Simulation summary

r2SCAN run on B19 MoIr, zirconium dissolved at low concentration finished: enthalpy of solution of Zr substituting for Mo = -0.62 eV, solution energy of Zr on the Mo site at saturation = 0.92 eV, change in supercell volume on replacing one molybdenum atom with zirconium = 5.5 Å^3